Computed values

Compound & Space group & Functional & Bulk modulus [GPa] \\
\hline
orthorhombic Ca2AlCrO5 & #46 & r²SCAN+U & 149 \\
tetragonal Ni5GeAs & #123 & r²SCAN & 192 \\
L12 VPt3 & - & r²SCAN & 251 \\
monoclinic NaBaScSi2O7 & #11 & r²SCAN & 96 \\
TiMnH4 & P4/mmm & r²SCAN & 91 \\
Fe2Co3Ga & P-3m1 & r²SCAN & 208 \\
La16Ni8O33 & I-4 & r²SCAN & 131 \\
cubic Cr23C6 & #225 & r²SCAN & 76 \\